With LAK, we obtain for orthorhombic Ga3AlN2As2 in Cmm2, #35 a DOS near EF (about ±0.2 eV) of 0.072 states/eV per atom.
Calculations on V2S2SeTe in P3m1 with vdW-DF-cx yield a DOS near EF (about ±0.2 eV) of 0.552 states/eV per atom, a degree of spin polarisation around EF of -8.65 % and a largest single-site spin moment (m_max) of 0.856 μB.
Calculations on tetrataenite (FeNi) with LDA (VWN) yield a DOS near EF (about ±0.2 eV) of 0.677 states/eV per atom, a degree of spin polarisation around EF of -24.55 % and a largest single-site spin moment (m_max) of 2.468 μB. In experiments on Fe0.5Ni0.5 (alloy, Fm-3m), the ordered moment is 2.54 μB (single crystal, for Fe, 300 K, disordered, neutron scattering).
With DFT-r2SCAN, we obtain for rhombohedral RuRh in R-3m, #166 (biaxial ε∥ = -2.25%, (11-20) plane) (remark: doubtful: the average over energy may be far from the value at the Fermi level itself, and can even change the other way) a DOS near EF (about ±0.2 eV) of 0.970 states/eV per atom.
With DFT-PBE, we obtain for rhombohedral Co3PtSi4 in R3, #146 a DOS near EF (about ±0.2 eV) of 0.442 states/eV per atom.
With LDA (VWN), we obtain for HfTe2 in P-3m1 a DOS near EF (about ±0.2 eV) of 0.312 states/eV per atom and an average Fermi velocity of 5.248 10⁵ m/s.
Calculations on tetragonal ordered Hf0.5Ti0.5N in P4/mmm, #123 (biaxial ε∥ = -0.5%, (100) plane) with WC yield a DOS near EF (about ±0.2 eV) of 0.389 states/eV per atom and an average Fermi velocity of 7.722 10⁵ m/s.
Calculations on CaF2-type nickel disilicide (uniaxial strain ε = +1.2% along [001]) with DFT-r2SCAN yield a DOS near EF (about ±0.2 eV) of 0.273 states/eV per atom and an average Fermi velocity of 7.208 10⁵ m/s.
Calculations on monoclinic Nb2VRe in P2/m, #10 (uniaxial strain ε = +2% along [010]) with LDA (VWN) yield a DOS near EF (about ±0.2 eV) of 0.756 states/eV per atom and an average Fermi velocity of 4.971 10⁵ m/s.
With PBE+D3(BJ), we obtain for hexagonal VNbSe4 in P-6m2, #187 (under biaxial strain of +1.6% in the (0001) plane, other dimensions fixed) a DOS near EF (about ±0.2 eV) of 0.581 states/eV per atom, a degree of spin polarisation around EF of -17.76 %, a largest single-site spin moment (m_max) of 0.930 μB, an energy difference ΔE with respect to the unstrained lattice of 5.514 meV per atom and an avg. in-plane stress (+ = tension) of 2.888 GPa.
Calculations on hexagonal hafnium(III) nitride in P63/mmc, #194 (uniaxial strain ε = +1.2% along [0001]) with DFT-PBE yield a DOS near EF (about ±0.2 eV) of 0.272 states/eV per atom, an energy difference ΔE with respect to the unstrained lattice of 2.734 meV per atom and a σ (uniaxial, tension positive) of 6.082 GPa.
Calculations on a 2D sheet of CaSnSe2Te with LDA (VWN) yield a DOS near EF (about ±0.2 eV) of 0.801 states/eV per atom.